Computed values

With optB88-vdW, we obtain for Al₂SeSH₂ in P1, no. 1 (remark: doubtful) an orientationally averaged effective hole mass (harmonic average) of 2.648 mₑ.

Calculations on Ga₄InCuS₈ in P-42m, no. 111 with SG4 yield an orientationally averaged effective hole mass (harmonic average) of 1.280 mₑ.

Calculations on InCoPdSc in F-43m, no. 216 with PBEsol yield an average DOS within approximately ±0.2 eV of the Fermi level of 0.552 states/eV per atom, a mean Fermi velocity ⟨v_F⟩ of 4.173 10⁵ m/s, a spin polarisation in the vicinity of the Fermi level of -1.92 %, a modulus of rigidity (Hill average) of 50.49 GPa, an isotropic Young's modulus in the Voigt–Reuss–Hill (VRH) scheme of 134.6 GPa and a C11 of 169.2 GPa.

With PBEsol, we obtain for Nb₂Ta₃TiC₃ in P3m1, no. 156 a volume per atom of 13.5 Å3/atom.

With HSE06, we obtain for Sn₂Se₂S in Pm, no. 6 an average DOS within approximately ±0.4 eV of the Fermi level of 0.302 states/eV per atom.

With LDA (VWN), we obtain for HgPb₂S₂Se in P-3m1, no. 164 a theoretical band-gap energy of 0.16 eV.

With r2SCAN+rVV10, we obtain for TaPt5 in P2/m an average DOS within approximately ±0.4 eV of the Fermi level of 0.682 states/eV per atom.

With PBEsol, we obtain for MoYN₃ in Cmcm, no. 63 (remark: doubtful) an orientationally averaged effective hole mass (harmonic average) of 0.663 mₑ.